formula	case	functional	remark	result
amorphous phase of In-Ga-Zn-O with 1:3:2 cation stoichiometry	O atom (bonded to 1 In, 1 Ga and 2 Zn; 2.91 Å from the defect) at an O vacancy (charge +2; the missing O was bonded to 1 In, 2 Ga and 1 Zn; nearest metals In at 2.1 Å, Zn at 2.3 Å, Ga at 2.4 Å, Ga at 2.4 Å and In at 2.8 Å)	r2SCAN	not checked against measurements; a learned potential made the glass; without the cell's charged background, about 0.2 eV higher per unit of positive charge; with the core hole its sign may differ	initial-state oxygen 1s core-electron binding energy minus its mean value in the film without defects 0.32 eV; O 1s binding energy shift without final-state effects, relative to the same atom in the absence of the defect 0.39 eV
Ru substituting for Co at the coincidence interface of Si-terminated CoSi2(111) with Ru(0001)	A = 0.86 nm² per solute, coincidence lattice of 7:13 surface meshes, azimuthal rotation 5.2°, Ru strained by 2% and 2%	r2SCAN	this method missed its lab check; an idealized interface, with no sites tried inside the Ru; the conductor would break within itself first	free-surface minus interface segregation energy per solute atom (Rice-Wang, negative = embrittling), with the solute on the Ru fracture surface 3.44 eV; ΔW_sep (solute on the Ru fracture surface) 0.64 J/m^2